1. Fe₃Ge in #225, +3% biaxial strain in the (110) plane, other dimensions held: DFT-PBEsol minimum optical phonon frequency ω_min at the Γ point (imaginary modes negative) 184.1 cm⁻¹
2. titanium monosilicide (TiSi) in #123: DFT-PBEsol electronic DOS in a window of about ±0.2 eV centered on the Fermi energy 0.498 states/eV per atom, Fermi velocity averaged over the Fermi surface 5.005 10⁵ m/s, direction-averaged Drude plasma frequency 5.808 eV, ω_p (basal plane) 5.619 eV, c-axis unscreened plasma energy 6.168 eV, directionally averaged resistivity–mean free path product 9.439 10⁻¹⁶ Ω m²
3. CdZrZnSn in Pmmm: DFT-r2SCAN electron-phonon mass enhancement parameter λ 0.271, conduction-electron mean free path at 300 K 14.33 nm
4. In₄GaAsSb₄ in #160, at 4.5 GPa: PET-OMat-S (machine-learned potential) atomic volume 30.9 Å³/atom
5. Ca₆Te₂Se₃ in #12: MS0 reciprocal of the direction-averaged inverse hole effective mass 1.796 m_e
6. Y₂BiO₂ in #139, +2.4% biaxial strain in the (100) plane: DFT-HSE06 (remark: doubtful) E_strain 7.999 meV atom⁻¹
7. SnGe₂S₆ in #15, on the lattice of SnGe2Se6: OFR2 calculated E_gap 1.62 eV
8. BaIr₂B₂ in #70: HSE12s electronic DOS in a window of about ±0.2 eV centered on the Fermi energy 0.150 states/eV per atom
9. K₂Ca₂IBr₅ in #1: DFT-PBEsol ε(0) 5.9
10. Rh₂IrSb in #139, on the lattice of Rh2CoSb: DFT-PBEsol (remark: without LO-TO splitting) highest phonon wavenumber at q = 0 (without LO–TO splitting) 243 cm⁻¹
11. Ca₃Mg₃In₂ in #189: r²SCAN+D3(BJ) (remark: doubtful) electronic DOS in a window of about ±0.2 eV centered on the Fermi energy 0.501 states/eV per atom
12. CaMg₂Pd₃ in #123: MACE-MPA-0 (machine-learned potential) minimum optical phonon frequency ω_min at the Γ point (imaginary modes negative) 70.60 cm⁻¹
13. Sc2HfCdC in P4/mmm, on the lattice of Sc2HfInC: DFT (LDA) electronic DOS in a window of about ±0.2 eV centered on the Fermi energy 0.774 states/eV per atom
14. Ga₃Al₂N₃Sb₂ in #160: DFT-HSE06 (remark: doubtful) electronic DOS in a window of about ±0.2 eV centered on the Fermi energy 0.134 states/eV per atom
15. VGa₂F₄ in #139: DFT-r2SCAN magnetic moment 0.30 μB per atom
16. In2Ga3BAs6 in Pmm2: optB88-vdW enthalpy of formation -0.10 eV per atom
17. Al₂Se₂Te in #109, at 4 GPa: DFT-HSE06 atomic volume 25.5 Å³/atom
18. KLiZnTe2 in I-4m2: DFT-r2SCAN atomic volume 28.7 Å³/atom
19. In₂Al₄P₃As₃ in #156, +1% biaxial strain in the (0001) plane: DFT-HSE06 calculated direct band gap 1.719 eV, E_strain 2.352 meV atom⁻¹, average in-plane normal stress (+ tensile, − compressive) 1.588 GPa
20. GeSi₃ in #160, +0.8% biaxial strain in the (0001) plane: PBE0 calculated E_gap 1.69 eV
21. AgInTe₂O₈ in #12: DFT-HSE06 atomic volume 17.4 Å³/atom
22. ScBa₂TaO₆ in #38: DFT-PBEsol (remark: doubtful) mean electronic dielectric constant ε_∞ 5.129, isotropically averaged refractive index n(λ → ∞) 2.265
23. BaAlGaPo₄ in #23: PET-MAD-S 1.6+D3(BJ) (machine-learned potential) minimum optical phonon frequency ω_min at the Γ point (imaginary modes negative) 27.61 cm⁻¹
24. Hg₃CdSe₄ in #160: DFT-PBEsol minimum optical phonon frequency ω_min at the Γ point (imaginary modes negative) 19.41 cm⁻¹
25. KCaClBr2 in Cmcm: DFT-HSE06 K_0 20 GPa
26. AsTe₂ in #12: HISS+SOC calculated direct band gap 0.482 eV
27. La₃Zn₂Ga in #123: DFT-PBEsol elastic modulus C33 74.55 GPa, elastic modulus C44 35.97 GPa, ν_H 0.291, v_L (polycrystal) 3.607 km s⁻¹, polycrystalline shear wave velocity 1.959 km s⁻¹, Debye temperature Θ_D from the average sound velocity 221.9 K
28. Tl4BiSb3 in I4/mmm, on the lattice of In4BiSb3: r²SCAN+D3(BJ) electronic DOS in a window of about ±0.2 eV centered on the Fermi energy 0.445 states/eV per atom
29. SrCuSi in P63/mmc: DFT-PBEsol crystallographic density D_x 4.511 g/cc, mean nearest-neighbor separation 2.658 angstrom, unit-cell edge length a 4.054 angstrom, cell length c 9.271 angstrom, average distance from the Si site to its 3 nearest neighbors 2.341 angstrom
30. BaAg₂Ga₃ in #191: DFT-HSE06 (remark: doubtful) electronic DOS in a window of about ±0.2 eV centered on the Fermi energy 0.336 states/eV per atom
31. Li₂NaInI₄ in #10: PET-MAD-S 1.6 (machine-learned potential) minimum optical phonon frequency ω_min at the Γ point (imaginary modes negative) 37.58 cm⁻¹
32. ZnAl2SnO6 in P-3m1, +2.4% biaxial strain in the (0001) plane, other dimensions held: r²SCAN+D3(BJ) E_strain 16.16 meV atom⁻¹, average in-plane normal stress (+ tensile, − compressive) 9.568 GPa